Calculated properties

Q: What does DFT-r2SCAN give for the (1 0 1) surface plane of tungsten boride (W3B2) (space group P4/mbm) (9.7 Å thick film)?
A: The WF is 4.25 eV.

Task: estimate the DFT-PBEsol result for a (001) film of Fe2Ir5Ni2 (about 11 Å thick (on the ordered crystal's own axes)) (remark: not the ground state).
Answer: WF 5.17 eV